dehydrated a-SiO2 surface carrying free OH groups (1.4 per nm²) alongside strained, exposed Si atoms, C atom (in C2H5; bonded to 2 H and C, and to Si of the surface) of reacted GaEt3 (split into C4H10Ga (on O) and C2H5 (on Si)), adsorbed at an areal density of 0.69/nm² | PBEsol ΔSCF on r2SCAN+rVV10 geometries (remark: its lab check passed, but had no case like this; one small patch, and a learned potential made the glass; the surface is metastable, as it has a lower form; other products may be lower) | core-level C 1s binding energy (from the vacuum level of the adsorbate-free surface, calibrated to one measured line): 290.40 eV